* low-density a-InGaZnO₄ model with ρ = 5.24 g·cm⁻³, Ga atom (bonded to 4 O; 3.65 Å from the defect) at an O vacancy holding one H (charge -1; as H on metal; the missing O was bonded to 2 Ga and 1 Zn; nearest metals Zn at 1.5 Å, Ga at 1.7 Å, Ga at 2.1 Å, In at 3.3 Å and In at 3.8 Å): LAK on r2SCAN geometries (remark: such values missed their lab check; a learned potential made the glass; metals trap two of the electrons, and in HSE06 such forms are almost never as stable as charge +1) ⁷¹Ga quadrupole coupling C_Q (eQV_zz/h) 17.6 MHz